Calculated properties

When a freestanding (010)-oriented Hf0.5Zr0.5O2 thin film 5 cation layers thick, cut from the ferroelectric orthorhombic Pca2_1 phase (P ∥ c, alternating Hf/Zr planes, unpassivated) is calculated with PBEsol on r²SCAN+rVV10 geometries (remark: not checked against measurements), the surface energy σ (mean of both faces) is 1.92 J/m², the total energy relative to the bulk m-phase (P21/c) is 692.5 meV per cation, the parent-crystal ΔE vs. bulk monoclinic (P21/c) is 55.2 meV per cation and the magnitude of the vacuum-level step across the film is 0.32 eV.
We ran PBEsol on r²SCAN+rVV10 geometries on a freestanding (112)-oriented tetragonal HfO2 (P42/nmc) thin film with a thickness of 8 cation layers (O exchanged for NH on both surfaces at 3 per 36 Å² each, indexed to lattice parameters 3.6, 3.6 and 5.2 Å) (remark: not checked against measurements) and found that its surface energy σ (mean of both faces, relative to the crystal and free NH3 and H2O at 0 K) is 2.65 J/m², its E_rel w.r.t. bulk monoclinic P21/c, NH3(g) and H2O(g) at 0 K is 885.2 meV per cation, its parent-crystal ΔE vs. bulk monoclinic (P21/c) is 134.8 meV per cation and its reaction energy ΔE per replacement of O with NH on the pristine film, consuming NH3 and releasing H2O (negative if favourable) is 0.712 eV.